DFT results

At the AM05 level, Ge$_2$LaLi (Pnma) shows an average DOS within approximately ±0.4 eV of the Fermi level of 0.294 states/eV per atom.
At the HSE06 level, the (001) surface of RhAsP (P21) (13.7 Å film) (remark: doubtful) shows a work function φ of 5.1 eV.